DFT results

When the (100) face of Pd8InAl2 (C2/m, No. 12) (t_film = 6.4 Å) is calculated with PBEsol, the density of states N(E) averaged over approximately EF ± 0.2 eV is 0.513 states/eV per atom.
We ran LDA on an ultrathin sheet of CdSn2O2Br2 (C2/m, No. 12) (2 monolayers) and found that its ionization potential is 6.03 eV.
We ran HSE06 on the (001) face of CaNi4Si6 (I-42m, No. 121) (t_film = 12.6 Å) (remark: doubtful: it includes the strain energy of another functional's geometry) and found that its surface energy is 1.12 J m⁻².
When B substituting for Al (site 3 of 3) in InGa4Al3N8 (Cm) (1 in 9) is calculated with r²SCAN, the substitution energy E_sub is 2.66 eV.